Calculated properties

trigonal BiSbTe$_{2}$ [P3m1], neutral Sb-site vacancy (site 3 of 3), pure-element reservoirs, 36-atom supercell by PBE+D3 (remark: doubtful: it includes the strain energy of another functional's geometry) -> E$_{f}$ 1.89 eV
triclinic InGa$_{2}$Al$_{3}$N$_{6}$ [P1], neutral Ga-site vacancy (site 1 of 2), pure-element reservoirs, 24-atom supercell by PET-OMat-S (machine-learned potential) -> E$_{f}$ 6.96 eV
rhombohedral Mg$_{5}$Au [R32], neutral Mg-site vacancy (next to 2 Au and 10 Mg), in the magnesium-rich limit, using a cell of 24 atoms by r²SCAN -> E$_{f}$ 0.80 eV
orthorhombic SnGeO$_{4}$ [Cmmm], neutral H at an interstitial site, pure-element reservoirs, 24-atom supercell by PBE -> E$_{f}$ 0.54 eV
trigonal Mg$_{2}$ZnO$_{3}$ [P$\bar{3}$m1], neutral Mg-on-Zn antisite, +1.2% equibiaxial strain in (0001) ∥ cubic {111}, supercell size: 24 atoms, pure elemental reservoirs by PBE+D3 (remark: doubtful: it includes the strain energy of another functional's geometry) -> E$_{f}$ -2.80 eV
Ga2PSb [R3m], neutral Sb interstitial, 28-atom cell, from the pure elements by PET-OMat-S (machine-learned potential) -> E$_{f}$ 2.57 eV
HfSe$_{2}$ (hafnium diselenide), neutral Se-site vacancy in a sheet, in the hafnium-rich limit, using a cell of 36 atoms by PBEsol -> E$_{f}$ 0.97 eV
monoclinic GeSi$_{3}$ [Pm], neutral Si-site vacancy (site 9 of 9), in the germanium-rich limit, using a cell of 24 atoms by r²SCAN -> E$_{f}$ 3.27 eV
Ti2GaAs3 [P-6m2], neutral Ga interstitial, 24-atom cell, from the pure elements by PBEsol (remark: doubtful: the cells may differ in a second way, such as a distortion that only some of them made, so their differences needn't come from the stated change) -> E$_{f}$ 0.21 eV
PtMn [P4/mmm], neutral Pt-on-Mn antisite, 32-atom cell, Pt-rich by PBE -> E$_{f}$ -0.44 eV
Ge3Si3N8 [R3], neutral N interstitial, 28-atom cell, from the pure elements by MACE-MPA-0+D3(BJ) (machine-learned potential) -> E$_{f}$ 3.06 eV
SiC [P63/mmc], neutral C vacancy, 48-atom cell, Si-rich by PBE -> E$_{f}$ 1.59 eV
epsilon-gallium selenide, neutral Li at an interstitial site, Se-rich chemical potentials, 32 atoms per supercell, biaxial ε$_{∥}$ = -0.75% in (0001) by PBE+D3(BJ) (remark: doubtful) -> E$_{f}$ -0.40 eV
monoclinic Ga$_{3}$AlSb$_{4}$ [Cm], neutral Ga-on-Al antisite (site 1 of 2), pure-element reservoirs, 32-atom supercell by AM05 (remark: doubtful: it includes the strain energy of another functional's geometry) -> E$_{f}$ -0.12 eV
2H-aluminum nitride, neutral Li at an interstitial site, in the aluminum-rich limit, using a cell of 36 atoms by MACE-MPA-0 (machine-learned potential) -> E$_{f}$ 1.54 eV
L12 PdAu$_{3}$ [Pm$\bar{3}$m], neutral Au interstitial, in the palladium-rich limit, using a cell of 32 atoms by PBE -> E$_{f}$ 4.01 eV
Cu2Sb-type MnAlGe [P4/nmm], neutral Al-on-Mn antisite, 24-atom cell, from the pure elements by MACE-MPA-0 (machine-learned potential) -> E$_{f}$ 0.76 eV
trigonal Al$_{2}$AsSb [P3m1], neutral Sb-site vacancy, pure-element reservoirs, 36-atom supercell by PBE (remark: doubtful: it includes the strain energy of another functional's geometry) -> E$_{f}$ 2.36 eV
monoclinic HfTiS$_{2}$Se$_{2}$ [Pm], neutral S-site vacancy (next to 2 Hf and 1 Ti), pure-element reservoirs, 24-atom supercell by LDA (remark: doubtful: it includes the strain energy of another functional's geometry) -> E$_{f}$ 3.31 eV
cubic TaRuSb [F$\bar{4}$3m], neutral Ru-on-Sb antisite, pure-element reservoirs, 24-atom supercell by RPBE (remark: doubtful: it includes the strain energy of another functional's geometry) -> E$_{f}$ 3.52 eV
monoclinic Sn$_{4}$S$_{5}$Se$_{3}$ [Cm], neutral Se-site vacancy (site 2 of 2), pure-element reservoirs, 24-atom supercell by PBE+D3(BJ) -> E$_{f}$ 1.51 eV
cubic Si$_{4}$Sn$_{3}$Ge [P$\bar{4}$3m], neutral Sn interstitial, pure-element reservoirs, 32-atom supercell by PBEsol -> E$_{f}$ 2.89 eV
zinc-blende InP [F-43m], neutral P vacancy, 32-atom cell, P-rich by SevenNet-l3i5 (machine-learned potential) -> E$_{f}$ 2.16 eV
In4GaP5 [Cm], neutral Ga interstitial, 30-atom cell, from the pure elements by PW91 (remark: doubtful: it includes the strain energy of another functional's geometry) -> E$_{f}$ 2.74 eV
WMo3N4 [P-6m2], neutral N vacancy (next to 6 Mo), 32-atom cell, from the pure elements by PET-MAD-S 1.6 (machine-learned potential) -> E$_{f}$ 1.48 eV
hexagonal Nb$_{2}$CP [P6$_{3}$/mmc], neutral Nb-site vacancy, pure-element reservoirs, 32-atom supercell by PBEsol -> E$_{f}$ 3.95 eV
YScIn2N4 [Pmmm], neutral In vacancy, 32-atom cell, from the pure elements by PET-OMat-S+D3(BJ) (machine-learned potential) -> E$_{f}$ 4.09 eV
PtPdSe4 [P2/m], neutral Pd-on-Se antisite (next to 2 Pd and 1 Pt), 24-atom cell, from the pure elements by optB88-vdW (remark: doubtful: it includes the strain energy of another functional's geometry) -> E$_{f}$ 0.76 eV
rhombohedral ScInN$_{2}$ [R$\bar{3}$m], neutral Sc-site vacancy, pure-element reservoirs, 32-atom supercell by PET-OMat-S (machine-learned potential) -> E$_{f}$ 8.65 eV
Ba2ZrHfO6 [P4/mmm], neutral Ba interstitial, 30-atom cell, from the pure elements by MACE-MPA-0+D3(BJ) (machine-learned potential) -> E$_{f}$ 9.56 eV
diamond-cubic germanium [Fd$\bar{3}$m], neutral Ge vacancy, pure-element reservoirs, 32-atom supercell by LDA -> E$_{f}$ 2.70 eV [experimental value: Ge (diamond cubic, Fd-3m): vacancy formation energy 2 eV (approximate, charged vacancies, quenching)]
half-Heusler ZrCoSb, neutral Sb-on-Co antisite, pure-element reservoirs, 24-atom supercell by PBEsol -> E$_{f}$ 7.34 eV